transition-state theory on r2SCAN+rVV10 gives the reaction O-[C5H15N2Si]* + Ru(EtCp)2 → O-Ru(EtCp)* + [C5H15N2Si]EtCp (Ru(EtCp)2 = bis(ethylcyclopentadienyl)ruthenium) at a full inhibitor layer of tris(dimethylamino)(methyl)silane (bound by SiMe(NMe2)3 + H* → SiC5H15N2* + C2H7N; 1.4 per nm²), less one molecule per cell, on a-SiO2 slab with 4.1 surface OH per nm² (A = 1.45 nm², P = 10 Pa) (remark: not checked against measurements; from a constrained structure, not a true saddle; one patch of a glass that a learned potential made; the slab has a lower form; with estimated vibrations) a log10 of the prefactor of the reaction from the adsorbed state in s⁻¹ at 250 °C of 12.7 and a log10 k_fwd (k_fwd in s⁻¹, adsorbed reactant) at 250 °C of -36.9. transition-state theory on r2SCAN+rVV10 predicts that the reaction Hf(NMe2)4 → Hf(NMe2)3* + NMe2* (Hf(NMe2)4 = tetrakis(dimethylamido)hafnium) at a full inhibitor layer of hexafluoroacetylacetone (enol) (bound by Hhfac → C5HO2F6* + ½ H2; 2.5 per nm²) on bare Ru(0001) (1.57 nm² cell, gas at 10 Pa) (remark: not checked against measurements; an unconfirmed saddle; the inhibitors move aside, over an unknown barrier; with estimated vibrations) has a log10 of the prefactor of the reaction from the adsorbed state in s⁻¹ at 250 °C of 8.6 and a log10 k_fwd (k_fwd in s⁻¹, adsorbed reactant) at 250 °C of -9.5. transition-state theory on r2SCAN+rVV10 gives the reaction N-H* + MoCl5 → N-MoCl4* + HCl at a full inhibitor layer of acetylacetone (enol) (bound by Hacac + NH2* → C5H7O2* + NH3; 3.4 per nm²) on amorphous Si3N4 with 4.3 NH2 and 4.3 NH per nm² (1.16 nm² cell, gas at 10 Pa) (remark: not checked against measurements; from a constrained structure, not a true saddle; its edge-sharing tetrahedra may be unusually reactive; one patch of a glass that a learned potential made; the slab has a lower form; with estimated vibrations) a log10 of the prefactor of the reaction from the adsorbed state in s⁻¹ at 400 °C of 13.2 and a log10 k_fwd (k_fwd in s⁻¹, adsorbed reactant) at 400 °C of -34.3.